compound; symmetry; system; functional; remark; result; measured
rhombohedral VLiF3; R3c, no. 161; temperature: 300; r2SCAN+U; without scattering by spins; "phonon thermal conductivity κph in the direction where it is highest, from the Boltzmann equation with r2SCAN+U at 300 K 3.74 W m-1 K-1; average lattice thermal conductivity of the isotopically pure crystal at 300 K (BTE, r2SCAN+U) 3.57 W m-1 K-1; lattice thermal conductivity along the a axis at 300 K from the Boltzmann transport equation with r2SCAN+U 3.46 W m-1 K-1; lattice thermal conductivity along the b axis at 300 K (BTE, r2SCAN+U) 3.46 W m-1 K-1; lattice thermal conductivity along the c axis at 300 K (BTE, r2SCAN+U) 3.74 W m-1 K-1"; -
Ag2HgGeS4; Pc; carriers: electrons; HSE06 with spin-orbit coupling where it matters, at 300 K; -; electron density-of-states effective mass (HSE06) 0.17 mₑ; -
triclinic Ti5Sr5O13; P-1, no. 2; -; r2SCAN meta-GGA; -; volume per atom 13 A^3/atom; -
zinc-blende Ge0.5Si0.5; F-43m, no. 216; -; HSE06 hybrid DFT; -; calculated bandgap 1.1 eV; Ge0.5Si0.5 (alloy, amorphous): optical gap = 1.45 eV (film, hydrogenated a-Si,Ge:H, about 50 at.% Ge, glow discharge, Tauc plot)
zinc-blende AlAs; F-43m; -; DFT (PBEsol); -; E_f -0.4 eV/atom; formation enthalpy = -27.8 kcal/mol (298 K)
rhombohedral BiLa4Se3; R-3m, no. 166; -; r2SCAN meta-GGA; -; "ρph(300 K) along the most conductive axis 35.91 μΩ-cm; resistivity anisotropy ρ_max/ρ_min 1.73; r2SCAN electron-phonon resistivity at 77 K in the Ziman approximation 8.44 μΩ-cm; temperature coefficient of the phonon-limited resistivity at 300 K in r2SCAN 0.346 % per K; r2SCAN Drude scattering time τ at 300 K 9.6 fs; intraband plasma energy at the r2SCAN level 3.49 eV"; -
Mn3TeO6; R-3; -; Boltzmann equation in r2SCAN; without scattering by spins; "κL,max/κL,min at 300 K (r2SCAN, BTE) 1.19; smallest principal value of the lattice thermal conductivity tensor at 300 K from the Boltzmann transport equation with r²SCAN 2.99 W m-1 K-1; average κL (r2SCAN, 300 K) 3.38 W m-1 K-1"; -
orthorhombic AlNa3As2; Ibam, no. 72; -; r2SCAN+rVV10; -; calculated smallest direct gap 1.65 eV; -
monoclinic Tl4GeS4; Cc, no. 9; -; HSE06 hybrid DFT; -; calculated smallest direct gap 2.47 eV; -
tetragonal ordered Mg0.5Hg0.5Te; P-4m2, no. 115; temperature: 300, mass of: Te, mass: 32.0; Boltzmann equation in r2SCAN, with Te's mass set to 32; -; "directionally averaged κL at 300 K from the r2SCAN phonon BTE with one element's mass altered 1.78 W m-1 K-1; lattice thermal conductivity along the most conductive direction at 300 K (BTE, r2SCAN, atomic mass of one element changed) 2.09 W m-1 K-1; κ_lat along the lowest-conductivity axis (T = 300 K, BTE, r²SCAN, mass of one atomic species changed) 1.15 W m-1 K-1; ratio of maximum to minimum directional lattice thermal conductivity at 300 K from the Boltzmann transport equation with r2SCAN and an altered atomic mass for one element 1.82; isotopically pure average lattice thermal conductivity at 300 K (r2SCAN, BTE, one element's mass changed) 1.80 W m-1 K-1; mean relative phonon linewidth at 300 K (BTE, r2SCAN, one element's mass changed) 3.46 %"; -
rhombohedral Zr3Mg4; R-3m, no. 166; -; r2SCAN meta-GGA; -; E_f 0.0 eV/atom; -
rhombohedral SnPb2SrTe4; R-3m, no. 166; temperature: 900, bands: hse06, carriers: holes, doping: 19; r2SCAN's bands fitted to HSE06's (with spin-orbit coupling); -; HSE06+SOC band gap of the bands used 0.59 eV; -